With LDA, we obtain for substitutional lutetium on the tungsten site (6-fold site) in alpha-La2W2O9 (1 out of 4) a net spin moment of the cell of 3 μB and a largest spin moment on one atom of 0.548 μB. Calculations on substitutional barium on the rubidium site in tetragonal ordered Cs0.5Rb0.5BrF (I4mm, tetragonal) (1 out of 5) with r²SCAN+D3(BJ)-ATM yield a net spin moment of the cell of 1 μB and a largest spin moment on one atom of 0.444 μB. With PBEsol, we obtain for the neutral nickel vacancy in Fe2NiGa inverse Heusler alloy (periodic cell with 32 atoms) (remark: doubtful) a net spin moment of the cell of 36.15 μB. With rVV10, we obtain for substitutional sodium on the magnesium site in wurtzite MgSe (1 out of 18) a net spin moment of the cell of 0.998 μB and a largest spin moment on one atom of 0.116 μB.